Calculated properties

| Compound | Space group | System | Theory | Remark | Result |
|---|---|---|---|---|---|
| Fe8Ir | C2/m, No. 12 | - | PBEsol | - | density of states within about 0.4 eV of the Fermi level 0.914 states/eV per atom; spin polarisation near the Fermi level 21.71 %; largest spin moment on one atom 2.371 μB |
| Hf7PdN8 | P1 | middle pair | PBEsol | doubtful: a label or description may not fit the structure that was computed | density of states within about 0.4 eV of the Fermi level 0.234 states/eV per atom; interaction energy of the pair (negative for attraction) -0.481 eV |
| Sc6Au5Ag | Cmmm | - | HSEsol | - | density of states within about 0.4 eV of the Fermi level 0.514 states/eV per atom |
| Ti5NbAl2C4 | P-3m1, No. 164 | Pb_Al defect, 16.7% Pb-doped | HSE06 | - | density of states within about 0.4 eV of the Fermi level 0.251 states/eV per atom |
| Zr3Pd2Zn7 | C2/m, No. 12 | Y_Zr defect (15-fold site), site fraction 1/9 | PBEsol | - | density of states within about 0.4 eV of the Fermi level 0.795 states/eV per atom |
| Pd3CuSe6 | R3, No. 146 | Fe_Pd defect (site 1 of 3), site fraction 1/12 | r²SCAN+rVV10 | - | density of states within about 0.4 eV of the Fermi level 0.452 states/eV per atom |
| RuO2 | P42/mnm | neutral Ru vacancy, 24-atom cell | rev-vdW-DF2 | - | density of states within about 0.4 eV of the Fermi level 0.541 states/eV per atom |
| Y3Ru2Al9 | Immm, No. 71 | neutral Va_Y defect (17-fold site), periodic cell with 42 atoms | HSE06 | - | density of states within about 0.4 eV of the Fermi level 0.370 states/eV per atom |
| La2Ir3Ga | R-3m | Pd substituting for Ir, 1 in 12 | HSE06 | - | density of states within about 0.4 eV of the Fermi level 0.386 states/eV per atom |
| Sr3TiAl2O9 | P-3m1, No. 164 | neutral Va_O defect (next to 2 Al), periodic cell with 45 atoms | r2SCAN | - | density of states within about 0.4 eV of the Fermi level 0.425 states/eV per atom |
| Ba2Au | I41/amd, No. 141 | Pt_Au defect, site fraction 1/8 | r2SCAN | - | density of states within about 0.4 eV of the Fermi level 0.824 states/eV per atom |
| ScIrRh6 | Fm-3m | neutral Sc vacancy, 32-atom cell | r²SCAN+SOC | - | density of states within about 0.4 eV of the Fermi level 0.949 states/eV per atom |
| TaSi3C4 | P3m1, No. 156 | vanadium on the Si site (site 2 of 3), site fraction 1/12 | PBEsol | - | density of states within about 0.4 eV of the Fermi level 0.337 states/eV per atom; spin polarisation near the Fermi level 3.53 %; net spin moment of the cell 0.577 μB; largest spin moment on one atom 0.583 μB |
| BaAu4In6 | P-6m2, No. 187 | - | PBEsol | doubtful | density of states within about 0.4 eV of the Fermi level 0.383 states/eV per atom |
| DyTi2In3Ga | Fmm2 | - | PBEsol | - | density of states within about 0.4 eV of the Fermi level 1.516 states/eV per atom; spin polarisation near the Fermi level -41.26 %; largest spin moment on one atom 4.667 μB; energy of mixing from DyTi2Ga4 and DyTi2In4 in the I4/mmm structure 19.06 meV/atom |
| ZrTiSe2Te2 | P3m1, No. 156 | - | r²SCAN-L | - | density of states within about 0.4 eV of the Fermi level 0.383 states/eV per atom |
| VMnIrNi | Pmmm, No. 47 | Ti_V defect, site fraction 1/8 | r2SCAN | doubtful | density of states within about 0.4 eV of the Fermi level 0.750 states/eV per atom; spin polarisation near the Fermi level -35.10 %; net spin moment of the cell 20.75 μB; largest spin moment on one atom 3.455 μB |
| Pt5GaBi | P4/mmm | Ag substituting for Bi, 1 in 4 | r²SCAN+SOC | - | density of states within about 0.4 eV of the Fermi level 0.514 states/eV per atom |
| YbCdGe | P31m, No. 157 | In_Cd defect, site fraction 1/9 | PBEsol | doubtful: two programs disagree under PBEsol | density of states within about 0.4 eV of the Fermi level 2.640 states/eV per atom |
| Mo3VSe8 | Pmm2 | neutral Mo vacancy (site 3 of 3), 24-atom cell | rMS-RPBEl | - | density of states within about 0.4 eV of the Fermi level 0.618 states/eV per atom |
| Nb2Zn3Ga | R-3m, No. 166 | Zr_Nb defect, site fraction 1/8 | HSE06 | - | density of states within about 0.4 eV of the Fermi level 0.354 states/eV per atom |
| Pd5SnP | P4/mmm, No. 123 | - | r²SCAN+SOC | - | density of states within about 0.4 eV of the Fermi level 0.393 states/eV per atom |
| Y3NiIn3Si2 | P31m, No. 157 | neutral Va_Y defect, periodic cell with 27 atoms | HSE06 | - | density of states within about 0.4 eV of the Fermi level 0.360 states/eV per atom |
| HfRu2FeC | P2/m, No. 10 | - | LDA | - | density of states within about 0.4 eV of the Fermi level 0.564 states/eV per atom |